Calculated properties

bare Ru(0001), reaction Ru(tmm)(CO)3 → Ru(tmm)(CO)3* (between the inhibitors; Ru(tmm)(CO)3 = tricarbonyl(trimethylenemethane)ruthenium) at a full inhibitor layer of butylamine (bound by BuNH2 → C4H10N* + ½ H2; 2.5 per nm²), 1.57 nm² cell, gas at 10 Pa by transition-state theory on optB88-vdW//r2SCAN+rVV10 (remark: not checked against measurements; from a constrained structure, not a true saddle; the inhibitors move aside, over an unknown barrier; the top may be a constrained point on the way into the layer; with estimated vibrations) -> log10 of the site-normalized net reaction rate in s⁻¹ at 150 °C, with competing channels neglected -6.9, log10 of the site-normalized net reaction rate in s⁻¹ at 250 °C, with competing channels neglected -5.7, log10 of the site-normalized net reaction rate in s⁻¹ at 350 °C, with competing channels neglected -4.9
a-SiO2 with a surface OH coverage of 4.1 per nm², reaction O-H* + HfCl4 → O-HfCl3* + HCl at a full inhibitor layer of acetic acid (bound by AcOH + OH* → C2H3O2* + H2O; 3.4 per nm²), less one molecule per cell,, 1.45 nm² cell, gas at 10 Pa by transition-state theory on ωB97M-V//r2SCAN+rVV10 (remark: not checked against measurements; one patch of a glass that a learned potential made; the slab has a lower form; with estimated vibrations) -> log10 of the site-normalized net reaction rate in s⁻¹ at 150 °C, with competing channels neglected 3.2, log10 of the site-normalized net reaction rate in s⁻¹ at 250 °C, with competing channels neglected 3.9, log10 of the site-normalized net reaction rate in s⁻¹ at 350 °C, with competing channels neglected 3.5
β-Si3N4(0001) with 6.0 OH/nm² and 6.0 NH/nm², reaction O-H* + HfCpCl3 → O-HfCl3* + CpH (HfCpCl3 = trichloro(cyclopentadienyl)hafnium), 1.50 nm² cell, gas at 10 Pa by transition-state theory on HSE06-D3(BJ)//r2SCAN+rVV10 (remark: r2SCAN+rVV10 missed its lab check on sticking probabilities; includes a surface proton's move; the slab has a lower form; with estimated vibrations) -> log10 of the site-normalized net reaction rate in s⁻¹ at 150 °C, with competing channels neglected -7.8, log10 of the site-normalized net reaction rate in s⁻¹ at 250 °C, with competing channels neglected -6.5, log10 of the site-normalized net reaction rate in s⁻¹ at 350 °C, with competing channels neglected -5.7, log10 of the site-normalized net reaction rate in s⁻¹ at 450 °C, with competing channels neglected -5.1
clean W(110), reaction [C4H7O]* + Hf(MeCp)2Me(OMe) → Me* + [C4H7O]Hf(MeCp)2(OMe)* (Hf(MeCp)2Me(OMe) = methoxo(methyl)bis(methylcyclopentadienyl)hafnium) at a full inhibitor layer of butanal (bound by butanal → C4H7O* + ½ H2; 4.0 per nm²), less one molecule per cell,, 1.48 nm² cell, gas at 10 Pa by transition-state theory on optB88-vdW//r2SCAN+rVV10 (remark: not checked against measurements; from a constrained structure, not a true saddle; the product can fall back, so it assumes a further step that takes 1 s; with estimated vibrations) -> log10 of the site-normalized net reaction rate in s⁻¹ at 150 °C, with competing channels neglected -4.2, log10 of the site-normalized net reaction rate in s⁻¹ at 250 °C, with competing channels neglected -5.9, log10 of the site-normalized net reaction rate in s⁻¹ at 350 °C, with competing channels neglected -7.7
a-Al2O3 with a surface OH coverage of 7.2 per nm², reaction O-H* + Mo(NtBu)2(NMe2)2 → O-Mo(NtBu)2(NMe2)* + HNMe2 (Mo(NtBu)2(NMe2)2 = bis(tert-butylimido)bis(dimethylamido)molybdenum) at a full inhibitor layer of ethanol (bound by EtOH + OH* → C2H5O* + H2O; 5.4 per nm²), less one molecule per cell,, 1.11 nm² cell, gas at 10 Pa by transition-state theory on ωB97M-V//r2SCAN+rVV10 (remark: not checked against measurements; crowded by its periodic images; from a constrained structure, not a true saddle; one patch of a glass that a learned potential made; the slab has a lower form; the top may be a constrained point on the way into the layer; with estimated vibrations) -> log10 of the site-normalized net reaction rate in s⁻¹ at 150 °C, with competing channels neglected -22.0, log10 of the site-normalized net reaction rate in s⁻¹ at 250 °C, with competing channels neglected -19.3, log10 of the site-normalized net reaction rate in s⁻¹ at 350 °C, with competing channels neglected -17.4
clean Cu(111), reaction [C2H5O]* + RuCp2 → C5H5* + [C2H5O]Ru(C5H5) (RuCp2 = bis(cyclopentadienyl)ruthenium) at a full inhibitor layer of ethanol (bound by EtOH → C2H5O* + ½ H2; 4.7 per nm²), less one molecule per cell,, 1.48 nm² cell, gas at 10 Pa by transition-state theory on optB88-vdW//r2SCAN+rVV10 (remark: not checked against measurements; a lower path may exist; an inhibitor lifts off the surface, over an unknown barrier; from a constrained structure, not a true saddle; the true top may be higher; with estimated vibrations) -> log10 of the site-normalized net reaction rate in s⁻¹ at 150 °C, with competing channels neglected -22.9, log10 of the site-normalized net reaction rate in s⁻¹ at 250 °C, with competing channels neglected -18.4, log10 of the site-normalized net reaction rate in s⁻¹ at 350 °C, with competing channels neglected -15.4
H-terminated Si(100)-(2×1), one H per surface dimer atom, reaction B2H6 → B2H5* + H* (opening one of the surface's Si-Si bonds), 1.18 nm² cell, gas at 10 Pa by transition-state theory on ωB97M-V//r2SCAN+rVV10 (remark: r2SCAN+rVV10 missed its lab check on sticking probabilities; a lower path may exist; with estimated vibrations) -> log10 of the site-normalized net reaction rate in s⁻¹ at 150 °C, with competing channels neglected -34.8, log10 of the site-normalized net reaction rate in s⁻¹ at 250 °C, with competing channels neglected -27.7, log10 of the site-normalized net reaction rate in s⁻¹ at 350 °C, with competing channels neglected -22.8, log10 of the site-normalized net reaction rate in s⁻¹ at 450 °C, with competing channels neglected -19.3
hydroxylated ZrO2(-111) in the monoclinic phase, with 4.5 bridging OH/nm², reaction [C5H7O2]* + Ru(tmm)(CO)3 → [C5H7O2]Ru(tmm)(CO)2* + CO (Ru(tmm)(CO)3 = tricarbonyl(trimethylenemethane)ruthenium) at a full inhibitor layer of acetylacetone (enol) (bound by Hacac + OH* → C5H7O2* + H2O; 3.0 per nm²), 1.33 nm² cell, gas at 10 Pa by transition-state theory on r2SCAN+rVV10 (remark: not checked against measurements; from a constrained structure, not a true saddle; the final products' energy is unknown; with estimated vibrations) -> log10 of the site-normalized net reaction rate in s⁻¹ at 150 °C, with competing channels neglected -55.1, log10 of the site-normalized net reaction rate in s⁻¹ at 250 °C, with competing channels neglected -44.6, log10 of the site-normalized net reaction rate in s⁻¹ at 350 °C, with competing channels neglected -37.5
a-WO3 with 4.1 OH/nm² (W native oxide model), reaction RuO4 → RuO4 (which only trades O with the surface, and is left with no bond to it), 1.46 nm² cell, gas at 10 Pa by transition-state theory on ωB97M-V//r2SCAN+rVV10 (remark: r2SCAN+rVV10 missed its lab check on sticking probabilities; a product has no bond to the surface, and might desorb; its electronic state is in doubt; one patch of a glass that a learned potential made; the product can fall back, so it assumes a further step that takes 1 s; the saddle covers only part of the step; the saddle may be that of another motion) -> log10 of the site-normalized net reaction rate in s⁻¹ at 150 °C, with competing channels neglected -10.6, log10 of the site-normalized net reaction rate in s⁻¹ at 250 °C, with competing channels neglected -8.6, log10 of the site-normalized net reaction rate in s⁻¹ at 350 °C, with competing channels neglected -7.8, log10 of the site-normalized net reaction rate in s⁻¹ at 450 °C, with competing channels neglected -8.2
bare Mo(110), reaction Ru(EtCp)2 → C14H17Ru* + H* (by C-H scission; Ru(EtCp)2 = bis(ethylcyclopentadienyl)ruthenium) at a full inhibitor layer of acetylacetone (enol) (bound by Hacac → C5H7O2* + ½ H2; 3.3 per nm²), less one molecule per cell,, 1.54 nm² cell, gas at 10 Pa by transition-state theory on optB88-vdW//r2SCAN+rVV10 (remark: not checked against measurements; an unconfirmed saddle; assumes that the H is carried off; with estimated vibrations) -> log10 of the site-normalized net reaction rate in s⁻¹ at 150 °C, with competing channels neglected -7.7, log10 of the site-normalized net reaction rate in s⁻¹ at 250 °C, with competing channels neglected -6.5, log10 of the site-normalized net reaction rate in s⁻¹ at 350 °C, with competing channels neglected -5.7
amorphous HfO2 with 6.7 OH per nm², reaction imidazole → N2C3H3* + H* (by N-H scission), 1.19 nm² cell, gas at 10 Pa by transition-state theory on rev-vdW-DF2//r2SCAN+rVV10 (remark: this method missed its lab check on sticking probabilities; one patch of a glass that a learned potential made; the product can fall back, so it assumes a further step that takes 1 s; with estimated vibrations) -> log10 of the site-normalized net reaction rate in s⁻¹ at 150 °C, with competing channels neglected -7.1, log10 of the site-normalized net reaction rate in s⁻¹ at 250 °C, with competing channels neglected -7.3, log10 of the site-normalized net reaction rate in s⁻¹ at 350 °C, with competing channels neglected -8.3, log10 of the site-normalized net reaction rate in s⁻¹ at 450 °C, with competing channels neglected -9.1
disordered RuO2 layer on Ru(0001), with 3.8 OH per nm² (a model of ruthenium's native oxide), reaction AcOH → OAc* + H* (by O-H scission; AcOH = acetic acid), 1.57 nm² cell, gas at 10 Pa by transition-state theory on rev-vdW-DF2//r2SCAN+rVV10 (remark: this method missed its lab check on sticking probabilities; a lower path may exist; its electronic state is in doubt; one patch of a glass that a learned potential made; the product can fall back, so it assumes a further step that takes 1 s; the saddle may be that of another motion; with estimated vibrations) -> log10 of the site-normalized net reaction rate in s⁻¹ at 150 °C, with competing channels neglected 0.2, log10 of the site-normalized net reaction rate in s⁻¹ at 250 °C, with competing channels neglected -2.0, log10 of the site-normalized net reaction rate in s⁻¹ at 350 °C, with competing channels neglected -3.9, log10 of the site-normalized net reaction rate in s⁻¹ at 450 °C, with competing channels neglected -5.2
a-TiO2 with a surface OH coverage of 4.1 per nm², reaction SiMe3(NMe2) → SiC5H15N(H)* (in which the surface's O-H bond parts, with what it took from the surface in brackets; SiMe3(NMe2) = (dimethylamino)trimethylsilane), 1.46 nm² cell, gas at 10 Pa by transition-state theory on HSE06-D3(BJ)//r2SCAN+rVV10 (remark: r2SCAN+rVV10 missed its lab check on sticking probabilities; no saddle was found; one patch of a glass that a learned potential made; the product can fall back, so it assumes a further step that takes 1 s) -> log10 of the site-normalized net reaction rate in s⁻¹ at 150 °C, with competing channels neglected 4.1, log10 of the site-normalized net reaction rate in s⁻¹ at 250 °C, with competing channels neglected 0.8, log10 of the site-normalized net reaction rate in s⁻¹ at 350 °C, with competing channels neglected -1.7, log10 of the site-normalized net reaction rate in s⁻¹ at 450 °C, with competing channels neglected -3.5
pristine TiN(100), reaction SiMe2(tBu)(NMe2) → C8H20NSi* + H* (by C-H scission, with the H going to the surface's N; SiMe2(tBu)(NMe2) = (tert-butyl)(dimethylamino)dimethylsilane), 1.16 nm² cell, gas at 10 Pa by transition-state theory on optB88-vdW//r2SCAN+rVV10 (remark: r2SCAN+rVV10 missed its lab check on sticking probabilities; the product can fall back, so it assumes a further step that takes 1 s; with estimated vibrations) -> log10 of the site-normalized net reaction rate in s⁻¹ at 150 °C, with competing channels neglected -14.1, log10 of the site-normalized net reaction rate in s⁻¹ at 250 °C, with competing channels neglected -14.3, log10 of the site-normalized net reaction rate in s⁻¹ at 350 °C, with competing channels neglected -14.4, log10 of the site-normalized net reaction rate in s⁻¹ at 450 °C, with competing channels neglected -14.4
clean Co(0001), reaction [C6H5N]H* + HfCl4 → [C6H5N]HfCl3* + HCl at a full inhibitor layer of aniline (bound by aniline → C6H6N* + ½ H2; 2.0 per nm²), 1.47 nm² cell, gas at 10 Pa by transition-state theory on optB88-vdW//r2SCAN+rVV10 (remark: not checked against measurements; from a constrained structure, not a true saddle; the separated products may be too high; the true top may be higher; with estimated vibrations) -> log10 of the site-normalized net reaction rate in s⁻¹ at 150 °C, with competing channels neglected -1.6, log10 of the site-normalized net reaction rate in s⁻¹ at 250 °C, with competing channels neglected 1.2, log10 of the site-normalized net reaction rate in s⁻¹ at 350 °C, with competing channels neglected 3.1